Simulation summary

compound & system & method & remark & ¹⁷O quadrupole coupling C_Q (eQV_zz/h) [MHz] \\
\hline
amorphous InGaZnO4 of low density (5.24 g/cm³) & O atom (bonded to 2 In and 1 Ga; 2.52 Å from the defect) at an O vacancy (charge 0; the missing O was bonded to 1 In and 2 Zn; nearest metals In at 1.7 Å, Zn at 1.7 Å, Zn at 2.9 Å, Ga at 3.1 Å and Ga at 3.3 Å) & HSE06 on r²SCAN geometries & such values missed their lab check; a learned potential made the glass & 4.81 \\